compound & system & method & remark & quadrupole coupling C_Q of ¹¹⁵In [MHz] \\
\hline
low-density non-crystalline InGaZnO₄ (mass density 5.53 g/cm³) & In atom (bonded to 4 O at 2.05 to 2.11 Å), undefected host, quenched structure no. 3 & r2SCAN with semicore states & such values missed their lab check, which had only other elements; a learned potential made the glass & -155 \\